DFT results

When Tc at the Ga position in indium gallium zinc oxide InGaZnO4 (P2/m, No. 10) (Ga and Zn ordered in rows, charge +2, spin 1, about Cs symmetry, nucleus: O with 1 Tc at 1.83 Å, 1 Ga at 2.01 Å and 1 Zn at 2.11 Å, 1.83 Å from the atom with the most spin, mean of 2 alike) is calculated with HSE06 hybrid DFT, the smallest-magnitude principal value of the ¹⁷O hyperfine tensor is 4.75 MHz, the intermediate-magnitude principal value of the ¹⁷O hyperfine tensor is 7.01 MHz, the largest-magnitude principal value of the ¹⁷O hyperfine tensor is -24.2 MHz and the core-polarization contribution to the ¹⁷O isotropic hyperfine coupling constant is 5.99 MHz.
When a Mo interstitial defect (Mo_i) in baddeleyite-type HfO2 (charge +2, spin 1, about Ci symmetry, nucleus: O with 4 Hf at 2.16 to 2.30 Å, 3.12 Å from the atom with the most spin, mean of 2 alike) is calculated with HSE06 hybrid DFT (remark: the ground state is unsure), the smallest-magnitude principal value of the ¹⁷O hyperfine tensor is -1.72 MHz, the intermediate-magnitude principal value of the ¹⁷O hyperfine tensor is -1.81 MHz, the largest-magnitude principal value of the ¹⁷O hyperfine tensor is -6.42 MHz and the core-polarization contribution to the ¹⁷O isotropic hyperfine coupling constant is 1.03 MHz.
We ran HSE06 hybrid DFT on C on Si's site next to C on Si's site in α-quartz SiO2 (P3221) (charge +1, spin 1/2, about C1 symmetry, nucleus: O with 1 Si at 1.66 Å, with the most spin) and found that its smallest-magnitude principal value of the ¹⁷O hyperfine tensor is 97.0 MHz, its intermediate-magnitude principal value of the ¹⁷O hyperfine tensor is 98.7 MHz, its largest-magnitude principal value of the ¹⁷O hyperfine tensor is -309 MHz and its core-polarization contribution to the ¹⁷O isotropic hyperfine coupling constant is 113 MHz.
When an O self-interstitial next to a substitutional C impurity at the Al site (O_i–C_Al) in alpha-Al2O3 (R-3c) (charge +2, spin 1/2, about C1 symmetry, nucleus: O with 1 O at 1.40 Å and 1 C at 1.41 Å, part of the defect, 2.08 Å from the atom with the most spin) is calculated with HSE06 hybrid DFT, the smallest-magnitude principal value of the ¹⁷O hyperfine tensor is -139 MHz, the intermediate-magnitude principal value of the ¹⁷O hyperfine tensor is -143 MHz, the largest-magnitude principal value of the ¹⁷O hyperfine tensor is -184 MHz and the core-polarization contribution to the ¹⁷O isotropic hyperfine coupling constant is 8.83 MHz.
We ran HSE06 hybrid DFT on a substitutional Ni impurity at the Zn site (Ni_Zn) in B4 ZnO (charge +1, spin 3/2, about C3v symmetry, nucleus: O with 4 Zn at 1.95 to 1.98 Å, 4.96 Å from the atom with the most spin, mean of 6 alike) and found that its smallest-magnitude principal value of the ¹⁷O hyperfine tensor is -0.08 MHz, its intermediate-magnitude principal value of the ¹⁷O hyperfine tensor is -0.10 MHz, its largest-magnitude principal value of the ¹⁷O hyperfine tensor is -1.14 MHz and its core-polarization contribution to the ¹⁷O isotropic hyperfine coupling constant is 0.23 MHz.
We ran HSE06 hybrid DFT on an O vacancy defect next to a substitutional N impurity at the O site (Vac_O–N_O) in monoclinic ZrO2 (P21/c) (charge 0, spin 1/2, on the O site with 4 Zr at a mean 2.21 Å and the O site with 3 Zr at a mean 2.09 Å, about C1 symmetry, nucleus: O with 3 Zr at 2.06 to 2.15 Å, 3.61 Å from the atom with the most spin) and found that its smallest-magnitude principal value of the ¹⁷O hyperfine tensor is -6.02 MHz, its intermediate-magnitude principal value of the ¹⁷O hyperfine tensor is -6.15 MHz, its largest-magnitude principal value of the ¹⁷O hyperfine tensor is -14.2 MHz and its core-polarization contribution to the ¹⁷O isotropic hyperfine coupling constant is 1.93 MHz.
We ran HSE06 hybrid DFT on an O self-interstitial next to a substitutional Si impurity at the Ga site (O_i–Si_Ga) in monoclinic Ga2O3 (charge 0, spin 1/2, on the Ga site with 4 O at a mean 1.84 Å, about C1 symmetry, nucleus: O with 1 Si at 1.70 Å, part of the defect and with the most spin) (remark: this charge is never the stable one) and found that its smallest-magnitude principal value of the ¹⁷O hyperfine tensor is 71.8 MHz, its intermediate-magnitude principal value of the ¹⁷O hyperfine tensor is 73.4 MHz, its largest-magnitude principal value of the ¹⁷O hyperfine tensor is -267 MHz and its core-polarization contribution to the ¹⁷O isotropic hyperfine coupling constant is 97.8 MHz.
We ran HSE06 hybrid DFT on O on C's site next to a vacancy of C in C (Fd-3m) (charge -2, spin 1, about Cs symmetry, nucleus: O with 2 C at 1.40 Å, part of the defect, 2.39 Å from the atom with the most spin) and found that its smallest-magnitude principal value of the ¹⁷O hyperfine tensor is 0.51 MHz, its intermediate-magnitude principal value of the ¹⁷O hyperfine tensor is 1.09 MHz, its largest-magnitude principal value of the ¹⁷O hyperfine tensor is -1.92 MHz and its core-polarization contribution to the ¹⁷O isotropic hyperfine coupling constant is 0.90 MHz.
We ran HSE06 hybrid DFT on a substitutional Ti impurity at the Hf site (Ti_Hf) in HfZrO4 (Pc) (polar orthorhombic phase, Hf and Zr in alternate (001) planes, charge +1, spin 1/2, about C1 symmetry, nucleus: O with 1 Ti at 1.89 Å, 1 Zr at 2.25 Å and 1 Hf at 2.52 Å, 2.29 Å from the atom with the most spin) (remark: a lower, rearranged state exists) and found that its smallest-magnitude principal value of the ¹⁷O hyperfine tensor is 14.3 MHz, its intermediate-magnitude principal value of the ¹⁷O hyperfine tensor is 15.5 MHz, its largest-magnitude principal value of the ¹⁷O hyperfine tensor is -160 MHz and its core-polarization contribution to the ¹⁷O isotropic hyperfine coupling constant is 51.4 MHz.
When a Ti vacancy defect (Vac_Ti) in rutile TiO2 (charge 0, spin 1, about C1 symmetry, nucleus: O with 2 Ti at 1.79 to 1.81 Å, 2.45 Å from the atom with the most spin) is calculated with HSE06 hybrid DFT (remark: the state is in doubt), the smallest-magnitude principal value of the ¹⁷O hyperfine tensor is -0.44 MHz, the intermediate-magnitude principal value of the ¹⁷O hyperfine tensor is -0.74 MHz, the largest-magnitude principal value of the ¹⁷O hyperfine tensor is -7.25 MHz and the core-polarization contribution to the ¹⁷O isotropic hyperfine coupling constant is 1.62 MHz.